First-principles data

Task: estimate the r²SCAN+rVV10 result for Sr2ZnBiN (space group P21/m, monoclinic) (evaluated at temperature T = 600 K).
Answer: median mean free path of heat-carrying phonons 17 nm, median vg of heat-carrying phonons 2.0 km/s and thermal-conductivity-weighted median phonon lifetime 7.2 ps